First-principles data

Q: What does HSE06 on r²SCAN geometries give for an O atom (bonded to 1 In, 1 Ga and 1 Zn; 3.27 Å from the defect) (the lower in coupling of 2 such) at an O vacancy (charge 0; the missing O was bonded to 1 In, 1 Ga and 2 Zn; nearest metals Zn at 1.4 Å, Zn at 1.7 Å, In at 2.3 Å, Ga at 2.7 Å and Ga at 3.1 Å) in amorphous InGaZnO4 (cooled at 3 K/ps) (remark: such values missed their lab check; a learned potential made the glass; includes a lasting rearrangement of the glass)?
A: The C_Q (e²qQ/h) of ¹⁷O is 3.30 MHz.